ClF3 adsorbed on a bare GaAs(110) slab, coverage 0.74 per nm², reacted: split into Cl (on As), F (on As) and 2 × F (on Ga), 3 Cl-F bonds opened by ωB97M-V//r2SCAN+rVV10 (remark: the same calculation in r2SCAN+rVV10 missed its lab check) → E_ads for reactive adsorption from the gas phase (negative if exothermic) -9.01 eV
acetic acid adsorbed on amorphous Si3N4 with 4.3 F and 4.3 NH per nm², coverage 0.86 per nm², reacted: split into C2H3O2 (on Si) and H (on N), 1 O-H bond opened by RPBE-D3//r2SCAN+rVV10 (remark: not checked against measurements; one small patch, and a learned potential made the glass; the surface is metastable, as it has a lower form; other products may be lower) → E_ads for reactive adsorption from the gas phase (negative if exothermic) -0.81 eV
HBr on the hydroxylated MgO(111) surface (bridging OH, 13.1 per nm²), coverage 1.09 per nm², reacted: split into Br (unbound) and H (on O), 1 Br-H bond opened by rev-vdW-DF2//r2SCAN+rVV10 (remark: not checked against measurements; other products may be lower) → E_ads for reactive adsorption from the gas phase (negative if exothermic) -1.19 eV
MgCp2 adsorbed on bare Ti (0001), coverage 0.84 per nm², reacted: split into MgC10H6 (on Ti) and 4 × H (on Ti), 4 C-H bonds opened by vdW-DF2 (remark: the same calculation in r2SCAN+rVV10 missed its lab check; other products may be lower) → E_ads for reactive adsorption from the gas phase (negative if exothermic) -6.07 eV
hexafluorobutadiene adsorbed on bare monoclinic HfO2(001), coverage 0.95 per nm², reacted: split into C4F4 (on Hf and O) and 2 × F (on Hf), 2 C-F bonds opened by ωB97M-V//r2SCAN+rVV10 (remark: not checked against measurements; the surface is metastable, as it has a lower form; other products may be lower) → E_ads for reactive adsorption from the gas phase (negative if exothermic) -6.03 eV
H2Se adsorbed on bare monoclinic ZrO2(-111), coverage 0.75 per nm², reacted: split into SeH (on Zr) and H (on O), 1 Se-H bond opened by r2SCAN+rVV10 (remark: not checked against measurements; other products may be lower) → E_ads for reactive adsorption from the gas phase (negative if exothermic) -1.66 eV
GaEt3 adsorbed on bare AlN(10-10), coverage 1.08 per nm², reacted: split into GaC4H10 (on Al and N) and C2H5 (on Al), 1 Ga-C bond opened by HSE06-D3//r2SCAN+rVV10 (remark: not checked against measurements; other products may be lower) → E_ads for reactive adsorption from the gas phase (negative if exothermic) -3.51 eV
ZrCl4 adsorbate on a GaN(10-10) slab whose top Ga each carry one F and whose top N each carry one H, coverage 1.01 per nm², reacted: ZrFCl4 (with F from the surface, on F and Ga) by RPBE-D3//r2SCAN+rVV10 (remark: not checked against measurements; other products may be lower) → E_ads for reactive adsorption from the gas phase (negative if exothermic) -1.34 eV